DFT results

We ran band alignment (HSE06, as a correction to r²SCAN+rVV10) on the (001) surface plane of Cu2CdSiTeSe3 (space group Cm, #8) (remark: from the mean of two faces 0.3 eV apart) and found that its lowest barrier to carrier injection from silicon with the HSE06 hybrid functional is -0.28 eV, its VBO relative to Si (HSE06, lowest-energy facet, positive for a VBM below that of Si) is -0.28 eV and its electron barrier height Φ_e from Si at the most stable surface calculated with HSE06 is 0.57 eV. We ran band alignment (HSE06, as a correction to r²SCAN+rVV10) on the (100) surface plane of beta-AgVO3 (space group Cm, #8) and found that its lowest barrier to carrier injection from silicon with the HSE06 hybrid functional is -0.25 eV, its VBO relative to Si (HSE06, lowest-energy facet, positive for a VBM below that of Si) is 1.84 eV and its electron barrier height Φ_e from Si at the most stable surface calculated with HSE06 is -0.25 eV. We ran band alignment (HSE06, as a correction to r²SCAN+rVV10) on the (11-20) surface of CdAlSbSe (space group R3m) and found that its lowest barrier to carrier injection from silicon with the HSE06 hybrid functional is -0.08 eV, its VBO relative to Si (HSE06, lowest-energy facet, positive for a VBM below that of Si) is -0.08 eV and its electron barrier height Φ_e from Si at the most stable surface calculated with HSE06 is 0.22 eV. We ran band alignment (HSE06, as a correction to r²SCAN+rVV10) on the (0001) surface plane of Ho6OsO12 (space group R-3, #148) (remark: 4f levels left out) and found that its lowest barrier to carrier injection from silicon with the HSE06 hybrid functional is -0.10 eV, its VBO relative to Si (HSE06, lowest-energy facet, positive for a VBM below that of Si) is 0.31 eV and its electron barrier height Φ_e from Si at the most stable surface calculated with HSE06 is -0.10 eV.